DFT results

As measured, As2S3 (phase not stated) has a cohesive energy of 3.32 eV per atom (heats of formation). At the diffusion Monte Carlo on cohesion (with LDA's fixed nodes) level, orpiment (diarsenic trisulfide) shows a cohesive energy by diffusion Monte Carlo of 3.11 eV per atom.
In experiments on Sb2O3 (phase not stated), the cohesive energy is 4.0547 eV per atom (0 K). According to diffusion Monte Carlo on cohesion (with LDA's fixed nodes), senarmontite (diantimony trioxide) has a cohesive energy by diffusion Monte Carlo of 4.14 eV per atom.
According to diffusion Monte Carlo on cohesion (with LDA's fixed nodes), Ca1 P1 Rb1 S4 (P21/m, #11) has a cohesive energy by diffusion Monte Carlo of 3.85 eV per atom.
According to diffusion Monte Carlo on cohesion (with LDA's fixed nodes), α-strontium carbodiimide has a cohesive energy by diffusion Monte Carlo of 5.64 eV per atom.
At the diffusion Monte Carlo on cohesion (with LDA's fixed nodes) level, Na5SiP3 (P21/c) shows a cohesive energy by diffusion Monte Carlo of 2.77 eV per atom.
According to diffusion Monte Carlo on cohesion (with LDA's fixed nodes), Ba3As2P (P-62m) has a cohesive energy by diffusion Monte Carlo of 3.71 eV per atom.
At the diffusion Monte Carlo on cohesion (with LDA's fixed nodes) level, Ba1 Ca2 P2 (P-3m1, #164) shows a cohesive energy by diffusion Monte Carlo of 3.85 eV per atom.
According to diffusion Monte Carlo on cohesion (with LDA's fixed nodes), SrCaMgSi2O7 (P21) has a cohesive energy by diffusion Monte Carlo of 6.106 eV per atom.
At the diffusion Monte Carlo on cohesion (with LDA's fixed nodes) level, B3 Ca5 F1 O9 (Cm, #8) shows a cohesive energy by diffusion Monte Carlo of 6.21 eV per atom.
At the diffusion Monte Carlo on cohesion (with LDA's fixed nodes) level, Ba8Sb4H2O (I4/mmm) shows a cohesive energy by diffusion Monte Carlo of 3.56 eV per atom.
According to diffusion Monte Carlo on cohesion (with LDA's fixed nodes), B1 Ba1 Li1 O3 (P21/c, #14) has a cohesive energy by diffusion Monte Carlo of 5.82 eV per atom.
According to diffusion Monte Carlo on cohesion (with LDA's fixed nodes), Mg5 S4 Se1 (I4/mmm, #139) has a cohesive energy by diffusion Monte Carlo of 3.86 eV per atom.
At the diffusion Monte Carlo on cohesion (with LDA's fixed nodes) level, SrCaMgAs2 (Cmc21) shows a cohesive energy by diffusion Monte Carlo of 3.42 eV per atom.
According to diffusion Monte Carlo on cohesion (with LDA's fixed nodes), As1 Cl3 F6 H1 O1 Sb1 (Pnma, #62) has a cohesive energy by diffusion Monte Carlo of 3.21 eV per atom.
At the diffusion Monte Carlo on cohesion (with LDA's fixed nodes) level, tetragonal lithium metaborate shows a cohesive energy by diffusion Monte Carlo of 5.96 eV per atom.
According to diffusion Monte Carlo on cohesion (with LDA's fixed nodes), magnesium metasilicate perovskite has a cohesive energy by diffusion Monte Carlo of 5.84 eV per atom.